Calculated properties

Q: What does MACE-MPA-0 (machine-learned potential) give for monoclinic ordered IrGe$_{0.5}$Si$_{0.5}$ [P2$_1$/m]?
A: The Voigt–Reuss–Hill shear modulus is 85.65 GPa and the Young's modulus (Voigt–Reuss–Hill average) is 223.0 GPa.

Task: estimate the PET-OMAD-S (machine-learned potential) result for monoclinic V$_3$HfSi$_4$ [Pm].
Answer: Voigt–Reuss–Hill shear modulus 99.14 GPa, Young's modulus (Voigt–Reuss–Hill average) 248.4 GPa, Poisson's ratio from the Hill-averaged bulk and shear moduli 0.253, polycrystalline longitudinal sound velocity 6.716 km s⁻¹, S-wave velocity of the polycrystalline material 3.862 km s⁻¹ and Debye temperature from elastic constants 531.7 K

Task: estimate the PBE result for orthorhombic Ag$_3$W$_4$ [Fmm2].
Answer: lattice parameter a 3.174 Å, lattice constant b 4.460 Å, cell length c 33.06 Å, ρ$_{calc}$ 15.03 g/cm3 and mean nearest-neighbor separation 2.735 Å

Task: estimate the PBEsol result for vacancy-ordered double perovskite HfRb$_2$Cl$_6$.
Answer: bulk modulus K 15 GPa

Task: estimate the r²SCAN result for hexagonal InN [P$\bar{6}$m2].
Answer: DOS within ~0.2 eV of E$_F$ 0.079 states/eV per atom and energy relative to wurtzite 577.0 meV/atom

Task: estimate the HSE06 result for hexagonal GaScO$_3$ [P6$_3$/mmc].
Answer: theoretical VBM–CBM gap 4.72 eV

Task: estimate the LDA result for tetragonal Hf$_2$SrBaO$_6$ [P4/mmm] ([001], [110] shear strain component = +2.25%) (remark: doubtful).
Answer: m$_h$* (harmonic average over directions) 1.192 m_e

Q: What does PET-OMAD-S (machine-learned potential) give for orthorhombic TiZr$_2$TaSi$_8$ [Amm2]?
A: The bulk modulus K is 138 GPa.

Q: What does r²SCAN give for monoclinic W$_2$InCuO$_8$ [P2] (-2% uniaxial strain parallel to [001]) (remark: doubtful)?
A: The average electron effective mass is 1.90 m_e.

Q: What does PBEsol give for FeNi3B4 [Pm]?
A: The magnetic moment per atom is 0.07 Bohr magnetons per atom.

Task: estimate the PBE result for orthorhombic SnGe$_2$SiO$_8$ [Pmmm].
Answer: cell volume per atom 10.0 Å³ per atom

Q: What does PBEsol give for orthorhombic NiPtFe$_2$ [Pmmm] (under biaxial strain of +4.5% in the (010) plane)?
A: The theoretical VBM–CBM gap is 0.00 eV.